Simulation summary

When a loss peak (mostly the O-H stretch of hydrogen-bonded OH bonded to Si) in the infrared difference spectrum (after less before, reacting groups only, field normal to the surface, 20 cm-1 line width) of the step O-H* + O-SiH3* → (O)2SiH2* + H2 (earlier: SiH3(NiPr2) binds at O-H and loses NiPr2 as HNiPr2) on OH-terminated amorphous SiO2 (4.1 OH nm⁻²) (cell area 1.5 nm²) is calculated with r2SCAN+rVV10 (remark: such values missed their lab check in r2SCAN+rVV10; one small patch, and a learned potential made the glass; the product may have lower forms), the harmonic vibrational frequency is 3684 1/cm.

We ran PBEsol at r2SCAN's lattice on the F–O complex (F_{i}–O_{i}) in Si (charge +1, C1 but nearly Cs symmetry, local vibrational mode: the highest of 3, an asymmetric Si-O-Si stretch) and found that its harmonic vibrational frequency (64-site supercell, single k-point) is 961 1/cm.

When the band of the bend of OH bonded to two Hf (the lower in wavenumber of 2 such; 2 modes per cell) at the reacting site before the step O-H* + HfCl4 → O-HfCl3* + HCl on hydroxylated m-HfO2(-111) (2.3 terminal OH and 2.3 μ-OH per nm²) (cell area 1.3 nm²) is calculated with DFT (PBEsol) (remark: such values missed their lab check in r2SCAN+rVV10), the harmonic freq. (intensity-weighted avg.) is 1014 1/cm.

When the band of the symmetric Si-C stretch of CH3 bonded to Si (mixed with the Si-N stretch of N bonded to two C and Si; one mode per cell) at the reacting site after the step N-H* + SiMe2(NMe2)2 → N-SiMe2(NMe2)* + HNMe2 on β-Si3N4(0001) with NH2 and NH coverages of 6.0 and 6.0 nm⁻² (cell area 1.5 nm²) is calculated with rev-vdW-DF2 (remark: such values missed their lab check in r2SCAN+rVV10; the product may have lower forms), the harmonic vibrational frequency is 671 1/cm.